Computed values

| Compound | Case | Method | Remark | Hf 4f7/2 chemical shift referenced to the substrate's own Hf 4f7/2 line [eV] |
|---|---|---|---|---|
| hydroxylated m-HfO2(-111) with terminal and bridging OH coverages of 2.3 and 2.3 nm⁻² | surface Hf atom (bonded to 6 O, and to F of the adsorbate; 1.8 Å below the adsorbate-free surface's top heavy atom) beside intact adsorbed CH3F, coverage 0.76 × 10¹⁴ cm⁻² | PBEsol ΔSCF on r2SCAN+rVV10 geometries | its lab check passed, but had no case like this; less sure for a transition metal in a compound | 0.26 |